DFT results

crystal & system & functional & remark & IP (bulk VBM, average of both sides) [eV] \\
\hline
unsupported 6-cation-layer (110) slab cleaved from ferroelectric o-ZrO$_2$ (Pca21) & bulk polarization along c, pristine surfaces & r2SCAN+rVV10 & the same calculation in HSE06 missed its lab check; the k-mesh can miss a band edge & 6.12 \\